Fr2O (P-3m1) was studied in r2SCAN+rVV10, where its K_0 equals 14 GPa.